## CaGa3Al (I4mm), at 8 GPa
GGA-PBEsol results
lowest zone-centre optic mode frequency (negative when imaginary): -40.19 cm-1

## MgCdHgTe3 (Cm)
PET-MAD-S 1.6+D3(BJ) (machine-learned potential) results
polycrystalline shear modulus in the Voigt-Reuss-Hill approximation: 11.97 GPa
VRH Young's modulus: 32.69 GPa
Poisson's ratio νH in the Hill approximation: 0.365
longitudinal wave speed cL in a polycrystal: 3.105 km s⁻¹
isotropic aggregate VS: 1.431 km s⁻¹
Debye temperature derived from elastic moduli: 148.0 K

## LaPd2Ga (R-3m)
GGA-PBEsol results
lowest zone-centre optic mode frequency (negative when imaginary): 89.20 cm-1

## In2Ga2As3Sb (P3m1), +1.6% axial strain in the [1-100] direction
r²SCAN results
calculated band gap Eg: 0.00 eV

## BeZn2S3 (R3m)
HSE results
calculated lowest direct bandgap: 4.098 eV

## SrFeCoSi2 (I-4m2)
PET-OMat-S (machine-learned potential) results
lowest zone-centre optic mode frequency (negative when imaginary): 146.4 cm-1

## CoPt2Ni (P2/m), -1.2% (001) biaxial strain
PBEsol+DMFT results
maximum long-time d-shell magnetic moment in the paramagnetic phase: 1.586 μ_B
instantaneous d-shell moment (maximum over sites): 1.884 μ_B
effective mass enhancement: 3.413

## Al2SnTe (I-42d)
r²SCAN results
E_f: -0.16 eV per atom